Calculated properties

Task: estimate the r²SCAN+rVV10 result for CsGaC7Sb2 (space group C2/m).
Answer: formation enthalpy -0.12 eV/atom

Task: estimate the r²SCAN+rVV10 result for Sr3CaSe4 (space group Cmmm).
Answer: formation enthalpy -2.36 eV/atom

Q: What does DFT (r2SCAN) give for NaGdIn11Al3F24 (space group Cmmm)?
A: The formation enthalpy is -2.68 eV/atom.

Task: estimate the r²SCAN+U result for HfV3O9 (space group Cc).
Answer: formation enthalpy -2.69 eV/atom

Task: estimate the hybrid DFT (HSE06) result for chalcopyrite CuAlS2 (space group I-42d).
Answer: formation enthalpy -0.99 eV/atom

Q: What does revTPSS give for HfRu8Si7 (space group Pm-3m)?
A: The formation enthalpy is -0.77 eV/atom.

Q: What does DFT (r2SCAN) give for RhTi3V4S14 (space group P3)?
A: The formation enthalpy is -1.22 eV/atom.

Task: estimate the HSE06+D3 result for Pr2SeS2 (space group Pnma).
Answer: formation enthalpy -2.35 eV/atom